β-Si₃N₄, Pt dopant on a Si site, charge -1, spin 1/2, about C1 symmetry, nucleus: N with 2 Si at 1.66 Å and 1 Pt at 2.12 Å, 2.12 Å from the atom with the most spin by r2SCAN on HSE06 geometries -> quadrupole coupling eQVzz/h of ¹⁴N -2.25 MHz, net spin on the atom (in its Voronoi cell) 0.210 electrons
Si2N2O (Cmc21), vacancy of Si, charge -1, spin 1/2, about C1 symmetry, nucleus: N with 2 Si at 1.71 Å, with the most spin by r2SCAN on HSE06 geometries (remark: this charge is never the stable one) -> quadrupole coupling eQVzz/h of ¹⁴N 5.25 MHz, net spin on the atom (in its Voronoi cell) 0.829 electrons